Calculated properties

| Crystal | System | Functional | Remark | ¹⁷O NMR quadrupolar coupling parameter C_Q [MHz] |
|---|---|---|---|---|
| low-density amorphous InGaZnO<sub>4</sub> (5.53 g/cm³) | O atom (bonded to 1 In, 1 Ga and 2 Zn; to 1 In, 1 Ga and 1 Zn without the defect; 3.32 Å from the defect) at interstitial H (charge -1; as a hydroxyl; nearest metals Zn at 2.4 Å, Ga at 2.4 Å, Ga at 2.5 Å, Ga at 2.6 Å and In at 2.7 Å) | HSE06 on r2SCAN geometries | such values missed their lab check; a learned potential made the glass; metals trap two of the electrons, and in HSE06 such forms are almost never as stable as charge +1; includes a lasting rearrangement of the glass | -2.70 |